Simulation summary

Ba3Mg2Cu2As4 (P-3m1) by hybrid DFT (HSE06) => theoretical smallest direct gap 1.222 eV
SrCaAuSb (F4̄3m), [100] axis strained uniaxially by +1.5% by LDA (VWN) => theoretical smallest direct gap 0.395 eV
AgBGeO₄ (I4̄) by hybrid DFT (HSE06) => theoretical smallest direct gap 4.205 eV
ordered Sn₀.₂₅Si₀.₇₅ (P3m1) by HSE12s => theoretical smallest direct gap 0.610 eV
In₃Ga₃AlP₇ (R3m) by hybrid DFT (HSE06) => theoretical smallest direct gap 1.706 eV
CsSrTlCl₆ (P312) by HISS => theoretical smallest direct gap 4.343 eV
spinel tin nitride by GW (G0W0@r2SCAN) => theoretical smallest direct gap 1.487 eV; vs experiment: band gap 1.6 eV (γ, spinel, direct, approximate)
BaTiF6 (R-3m), -1.2% uniaxial strain along [11-20] by DFT-PBEsol => theoretical smallest direct gap 4.666 eV
BeCuGaSe₃ (Cm) by revPBE0+SOC => theoretical smallest direct gap 2.445 eV
α-silver aluminate, +1.6% (0001) biaxial strain by DFT-PBEsol => theoretical smallest direct gap 2.848 eV
BaGeAs2O8 (C2/m) by GW (G0W0@HSE06) => theoretical smallest direct gap 6.581 eV
CsIrSe₂ (R3̄m) by DFT (r2SCAN) => theoretical smallest direct gap 1.452 eV
Al3PAs2 (I-4m2), +1% biaxial strain in the (001) plane by M05-2X => theoretical smallest direct gap 4.553 eV
AlIn3N2PAs (P1) by hybrid DFT (HSE06) => theoretical smallest direct gap 0.986 eV
Mg₂Sn₂P₃As (C2), (001)-plane biaxial strain: +2.25%, cell clamped out of plane by hybrid DFT (HSE06) => theoretical smallest direct gap 1.625 eV, energy relative to the unstrained cell 10.88 meV/atom, mean in-plane stress, positive in tension 2.896 GPa
Ga4CO4 (I-4), +0.5% uniaxial strain along [110] by hybrid DFT (HSE06) => theoretical smallest direct gap 3.510 eV
CsRbAg₂Se₂ (P4mm), with the lattice vectors of CsRbNa₂Se₂ by hybrid DFT (HSE06) => theoretical smallest direct gap 1.517 eV
LiN3 (I4/mcm) by DFT (r2SCAN) => theoretical smallest direct gap 3.901 eV
InGa₄Al₂As₇ (R3m) by hybrid DFT (HSE06) => theoretical smallest direct gap 1.164 eV
BaYAgTe₃ (Cmcm) by DFT-PBEsol => theoretical smallest direct gap 0.914 eV
SiH (P-3m1) by MN12-SX => theoretical smallest direct gap 2.803 eV
MgInGaTe₂S₂ (P1) by PBE0 => theoretical smallest direct gap 2.911 eV
HfZr₂O₆ (P3̄1m) by r2SCANh => theoretical smallest direct gap 5.041 eV
InAlSTe (Pm) by hybrid DFT (HSE06) => theoretical smallest direct gap 1.956 eV